Formula & Method & Remark & E_ads relative to the isolated atom, incorporated or surface-restructured configuration [eV] \\
\hline
a single Co adatom on one layer of pseudomorphic Pd on Cu(111) & r2SCAN+rVV10 & this method missed its lab check on metal adatoms; a lower site may have been missed; the added element's arrangement is assumed; one such structure, met by chance & -3.608 \\